Calculated properties

Experimentally, unstrained LiNbO2 (hexagonal, P63/mmc) has a = 2.906, c = 10.447 Å (X-ray powder diffraction). Within PBE, layered lithium niobite (biaxial ε_∥ = +1%, (0001) plane) is found to have an a-axis length of 2.948 Å, a lattice parameter c of 10.49 Å, a crystal density of 5.546 g/cm^3, an avg. NN distance r_NN of 2.146 Å, a shortest Li nearest-neighbour distance of 2.143 Å and a longest center-to-vertex distance in the Li coordination polyhedron of 2.143 Å.